First-principles data

BaYCuCoO5 (space group P4mm), at 600 K; r2SCAN+U; Λ_median of heat-carrying phonons: 6.0 nm; median speed of heat-carrying phonons: 2.8 km s⁻¹; median τ of heat-carrying phonons: 2.5 ps
NiSeO4·H2O (space group C2/c); r2SCAN+U; formation energy: -1.1 eV/atom